r²SCAN gives AuCu3 in I4/mmm an average DOS within approximately ±0.2 eV of the Fermi level of 0.276 states/eV per atom and a mean Fermi velocity ⟨v_F⟩ of 10.81 10⁵ m/s.
LDA predicts that TlAuI6 in C2/m (remark: doubtful: it relaxed to a cell whose proportions differ from the given one's by over 8%) has a ΔE_f of -0.60 eV atom⁻¹.
r2SCAN+D3(BJ) predicts that As substituting for Se in Sb6S2Se2Te5 in C2/m (25% As) has a computed width of the largest electronic gap close to E_F of 0.445 eV and a computed HOMO-LUMO gap of 0.000 eV.
PBEsol predicts that a (001)-oriented monoclinic FeNb2O6 surface in C2/m (film thickness 17.9 Å) has an electron work function of 3.43 eV.
PBEsol+D3(BJ) predicts that a (010)-oriented orthorhombic MgCd2Se3 surface in Imm2 (film thickness 6.4 Å) has an EA of 4.08 eV.
PBEsol gives a (110)-oriented tetragonal Nb2RhCo surface in P4/mmm (film thickness 5.9 Å) an electron work function of 4.37 eV.
r2SCAN+rVV10 gives tetragonal Ni5InTe in P4/mmm an average DOS within approximately ±0.4 eV of the Fermi level of 0.579 states/eV per atom.
r²SCAN predicts that a (010)-oriented monoclinic Ba2Zn2PAsO surface in Cm (film thickness 6.1 Å) has an ionization potential (IP) of 3.78 eV.
MACE-MPA-0 (machine-learned potential) predicts that a neutral Zr-on-Pd antisite in ZrIrPdAl in F-43m (32-atom cell, from the pure elements) has an E_f of 1.04 eV.
r2SCAN+D3(BJ) gives orthorhombic CuAsSe2 in Pnma a ΔE_f of -0.13 eV atom⁻¹. As measured, CuAsSe2 (phase not stated) has a formation enthalpy of -73.8 kJ/mol (298 K, EMF).
r²SCAN gives monoclinic Pd2PtZn2O8 in C2/m a m_e* of 1.08 m_e.
HSE06+D3(BJ) predicts that iodine incorporated on the sulfur sublattice (site 1 of 4) in triclinic ordered MoSSe0.75Te0.25 in P1 (1 out of 8) (remark: doubtful: the cell isn't fully relaxed) has an energy of substitution of 1.88 eV.
PBEsol predicts that a (010)-oriented orthorhombic Sc2BiSbO8 surface in Cmmm (film thickness 6.9 Å) has an ionization potential (IP) of 7.45 eV.
vdW-DF2 gives monoclinic Cs2H4AsPO8 in C2 a m_e* of 0.50 m_e.
r²SCAN gives monoclinic Pb2CN2BrCl in Cm a computed E_gap of 2.76 eV.
r²SCAN predicts that a (110)-oriented monoclinic Y3RhNi surface in P2_1/m (film thickness 13.7 Å) has a specific surface energy of 1.37 J m-2.
PBEsol+DMFT predicts that a neutral Ta-on-Al antisite (12-fold site) in TaCoAl5 in P4/mmm (28-atom cell) has a long-time d-shell moment in the paramagnet (maximum over sites) of 0.070 μB and a largest instantaneous d-shell magnetic moment of 1.282 μB.
vdW-DF-cx gives a (110)-oriented tetragonal TaNb2W3 surface in P4/mmm (film thickness 9.1 Å) (remark: doubtful: it includes the strain energy of another functional's geometry) a specific surface energy of 3.22 J m-2.
HSE06 gives a (10-10) slab of MgIn2As2 (around 10 Å in thickness, indices relative to the ordered structure's axes, outermost In exchanged for Tl) a computed E_gap of 0.00 eV.
PBEsol gives monoclinic Ca2CuF8 in C2/m a bulk modulus of 68 GPa.
r2SCAN-L predicts that vanadium incorporated on the nickel sublattice (8-fold site) in hexagonal Ni5Si3 in P6_3/mcm (1 out of 20) (remark: doubtful: it includes the strain energy of another functional's geometry) has an energy of substitution of 0.49 eV.
r²SCAN predicts that a (100)-oriented orthorhombic Al2BiSbO8 surface in Cmmm (film thickness 9.6 Å) has a computed E_gap of 0.00 eV.
HSE06 gives a neutral sulfur-on-selenium antisite defect (next to 3 Cd and 1 Zn) in triclinic ordered Cd0.375Zn0.625S0.625Se0.375 in P1 (calculated in a cell of 32 atoms) a computed width of the largest electronic gap close to E_F of 2.263 eV and a computed HOMO-LUMO gap of 2.263 eV.
EV93 predicts that a (110)-oriented tetragonal RhCo surface in I4_1/amd (film thickness 9.0 Å) has an average DOS within approximately ±0.2 eV of the Fermi level of 1.335 states/eV per atom, a spin polarisation of the electronic states near the Fermi level of -33.48 % and a max. atomic spin moment m_s of 2.094 μB.